According to r2SCAN, KNbSe3 (P21) has a heat of formation of -1.10 eV per atom.
According to r2SCAN, TmWIr6 (P4/mmm, no. 123) has a heat of formation of -0.53 eV per atom.
At the r2SCAN level, PtBeSi (F-43m) shows a heat of formation of -0.51 eV per atom.
At the r2SCAN level, Sr2ScOsO6 (P21/c) shows a heat of formation of -2.79 eV per atom.
According to r2SCAN, ilmenite-type ZnSnO3 (R-3) has a heat of formation of -1.72 eV per atom.
According to PBEsol, Ca2V3O5 (P42) has a heat of formation of -2.16 eV per atom.
At the PBE level, BaMg (Pm-3m) shows a heat of formation of -0.06 eV per atom.
According to r2SCAN+rVV10, SrCaI3 (Cmc21, no. 36) has a heat of formation of -1.66 eV per atom.
At the PBE level, Mn3RhC (P-4m2, no. 115) shows a heat of formation of -0.04 eV per atom.
At the r2SCAN level, CuNi2Cl7 (P2/c) shows a heat of formation of -0.83 eV per atom.
At the r2SCAN level, ZrFe6Sn6 (P6/mmm, no. 191) shows a heat of formation of -0.04 eV per atom.
According to PBE, LaUIr2 (R-3m, no. 166) has a heat of formation of -0.57 eV per atom.